* m-hafnia, O_i-O_i pair, charge +1, spin 1/2, about C1 symmetry, nucleus: O with 1 O at 1.37 Å and 3 Hf at 2.18 to 2.35 Å, 1.37 Å from the atom with the most spin: hybrid DFT (HSE06) smallest-magnitude principal value of the ¹⁷O hyperfine tensor 7.28 MHz, principal component of A(¹⁷O) with the second-largest magnitude 13.2 MHz, largest-magnitude principal value of the ¹⁷O hyperfine tensor -72.2 MHz, core-polarisation term of the isotropic ¹⁷O HFCC 19.5 MHz
* theta-aluminum oxide, V_O center, charge +1, spin 1/2, on the O site with 3 Al at a mean 1.83 Å, about Cs symmetry, nucleus: O with 4 Al at 1.77 to 1.99 Å, 1.77 Å from the atom with the most spin: hybrid DFT (HSE06) (remark: this charge is never the stable one) smallest-magnitude principal value of the ¹⁷O hyperfine tensor -11.7 MHz, principal component of A(¹⁷O) with the second-largest magnitude -11.9 MHz, largest-magnitude principal value of the ¹⁷O hyperfine tensor -20.9 MHz, core-polarisation term of the isotropic ¹⁷O HFCC 2.01 MHz